{"formula": "CsRbCd2F6", "sg": "Fm-3m", "xc": "DFT-PBE", "remark": "doubtful: the cell and its end members may not have kept one structure", "mixing enthalpy with respect to Pm-3m CsCdF3 and Pm-3m RbCdF3 [meV atom⁻¹]": 0.956}